r²SCAN gives Ta5Zr3Si8 [Pm, No. 6] a mean bond length between the Ta site and its 7 nearest neighbours of 2.671 Å.